First-principles data

Compound & Symmetry & Method & Result \\
\hline
trigonal InGa3S4 & #156 & r²SCAN+D3(BJ) & hole mass (harmonic mean over directions) 0.456 m_e \\
monoclinic NaMgHBr2 & #10 & HSE06@PBE & theoretical band gap 4.75 eV \\